First-principles data

PBEsol at r²SCAN's lattice gives a Si–C defect pair (SiGa–CO) in beta-Ga2O3 (charge -1, at a 4-fold site of O and a 4-fold site of Ga, Cs symmetry, local vibrational mode: the highest of 2, shared by the defect's C and Si) (remark: its lab check passed, but had no case like this) a harmonic frequency of 986 cm-1.
DFT-PBEsol predicts that the band of the Si-O stretch of OH bonded to Hf and Si (one mode per cell) at the reacting site after the step Si-O-H* + HfCl4 → Si-O-HfCl3* + HCl (earlier: SiCl4 binds at O-H and loses Cl as HCl, then H2O replaces the grafted group's Cl with OH, releasing HCl (three times)) on α-cristobalite SiO2(101) slab bearing 4.9 single silanols (≡Si-OH) per square nanometer of surface (1.6 nm² cell) (remark: such values missed their lab check in r2SCAN+rVV10; the product may have lower forms) has a harmonic vibrational frequency of 814 cm-1.
DFT-PBEsol gives the band of the antisymmetric Mo-N stretch of N bonded to C and Mo (mixed with the C-N stretch of N bonded to C and Mo; rock of CH3 bonded to C; one mode per cell) at the reacting site after the step Si-H* + Mo(NtBu)2(NMe2)2 → Si-Mo(NtBu)2(NMe2)* + HNMe2 on Si(100)-(2×1), with one H on each dimer atom (1.2 nm² cell) (remark: the product may have lower forms) a harmonic vibrational frequency of 1111 cm-1.
RPBE at r²SCAN's lattice gives a N–P defect pair (N_i–P_N) in wurtzite GaN (charge 0, Cs symmetry, local vibrational mode: the highest of 4, shared by the defect's N and P) a harmonic frequency of 991 cm-1.
rev-vdW-DF2 gives the band of the bend of OH bonded to Ga and In (the highest in wavenumber of 3 such; 2 modes per cell) at the reacting site after the step O-H* + MoO2Cl2 → O-MoO2Cl* + HCl on a-InGaZnO4 terminated by OH at an areal density of 6.9 nm⁻² (1.2 nm² cell) (remark: such values missed their lab check in r2SCAN+rVV10; one small patch, and a learned potential made the glass; the product may have lower forms) a mean harmonic wavenumber weighted by IR intensity of 1087 cm-1.
DFT-PBEsol predicts that the band of the antisymmetric N-C stretch of CH3 bonded to N (mixed with the rock of CH3 bonded to N; the higher in wavenumber of 2 such; one mode per cell) at the reacting site after the step SiMe2(NMe2)2 → SiMe2(NMe2)* + NMe2* on m-HfO2(-111) surface without adsorbates (1.3 nm² cell) (remark: such values missed their lab check in r2SCAN+rVV10; the product may have lower forms) has a harmonic vibrational frequency of 1158 cm-1.
DFT (r2SCAN) gives interstitial N next to interstitial N in wurtzite AlN (P63mc) (charge -1, C1 symmetry, local vibrational mode: the 3rd highest of 3 found about its light atoms) (remark: the defect has a further local mode, which wasn't calculated) a harmonic frequency of 989 cm-1 and a harmonic frequency with ¹⁵N substituted for ¹⁴N at both N atoms of the defect of 977 cm-1.
r²SCAN+rVV10 predicts that the band of the C-H stretch of CH3 bonded to C (the lower in wavenumber of 2 such; one mode per cell) at the reacting site after the step AlMe2(OiPr) → AlMe(OiPr)* + Me* on clean (0001) surface of ruthenium (1.0 nm² cell) (remark: such values missed their lab check in r2SCAN+rVV10; the product may have lower forms) has a harmonic vibrational frequency of 2897 cm-1, an anharmonic vibrational frequency in the Morse approximation of 2769 cm-1 and a harmonic frequency ω of the deuterated analog (D for H) of 2101 cm-1.
DFT (r2SCAN) gives a Sc–N defect pair (ScZr–NO) in monoclinic O2Zr (P2_1/c, #14) (charge +1, at a 3-fold site of O, C1 symmetry, local vibrational mode: the only one, mainly a stretch of O-N) (remark: its lab check passed, but had no case like this) a harmonic frequency of 983 cm-1, a harmonic wavenumber after ¹⁴N → ¹⁵N isotopic substitution at the defect N atom of 965 cm-1 and a harmonic LVM frequency with one ¹⁶O located 1.39 Å from the defect N replaced by ¹⁸O of 959 cm-1.
RPBE at r²SCAN's lattice gives an O–Hf defect pair (O_i–Hf_In) in cubic In2O3 (charge -1, C1 symmetry, local vibrational mode: the highest of 5) (remark: its lab check passed, but had no case like this) a vibrational wavenumber in the harmonic approximation using a cell with 80 sites and a single k point of 742 cm-1.
RPBE at r²SCAN's lattice gives Mg on Si's site next to a vacancy of C in 4H-SiC (P63mc) (4H polytype, charge -2, Cs symmetry, local vibrational mode: the highest of 3, mostly of atoms other than the defect's Mg, in a phonon gap) (remark: its lab check passed, but had no case like this) a harmonic frequency of 690 cm-1.
rev-vdW-DF2 predicts that the band of the symmetric Ti-F stretch of F bonded to three Ti (mixed with the motion of the slab's own bonds; the lower in wavenumber of 2 such; 11 modes per cell) on TiN(111), with a full layer of F in the places of the next N (0.9 nm² cell) (remark: such values missed their lab check in r2SCAN+rVV10; an idealized termination; less sure, as it couples to atoms that were held) has a mean harmonic wavenumber weighted by IR intensity of 413 cm-1.
PBEsol at r²SCAN's lattice predicts that a H–Hf defect pair (H_i–Hf_Ge) in α-quartz GeO2 (P3_121, #152) (charge +1, C1 symmetry, local vibrational mode: the 3rd highest of 3, mostly of atoms other than the defect's H, in a phonon gap) (remark: its lab check passed, but had no case like this; may lie within the host's longitudinal optical band) has a harmonic frequency of 631 cm-1.
r²SCAN+rVV10 gives a loss peak (mostly the umbrella of CH3 bonded to O) in the infrared difference spectrum (after less before, reacting groups only, field normal to the surface, 20 cm-1 line width) of the step OMe* + H* → MeOH (earlier: MeOH dissociates at a bond to H) on clean (110) surface of molybdenum (1.1 nm² cell) (remark: such values missed their lab check in r2SCAN+rVV10; the product may have lower forms) a harmonic vibrational frequency of 1443 cm-1.
RPBE predicts that N on B's site next to a vacancy of B in h-BN (P63/mmc) (at the measured lattice, charge 0, Cs symmetry, local vibrational mode: the only one, mainly a stretch of N-N) (remark: may lie within the host's longitudinal optical band) has a harmonic frequency of 1552 cm-1.
r²SCAN+rVV10 gives the band of the antisymmetric B-H stretch of BH2 bonded to Si (one mode per cell) at the reacting site after the step BH3(g) → BH2* + H* (at the two atoms of one dimer (bare Si and bare Si)) on clean Si0.5Ge0.5(001) with the 2×1 reconstruction (2.5 nm² cell) (remark: the product may have lower forms) a harmonic vibrational frequency of 2651 cm-1, an anharmonic vibrational frequency in the Morse approximation of 2550 cm-1 and a harmonic frequency ω of the deuterated analog (D for H) of 1983 cm-1.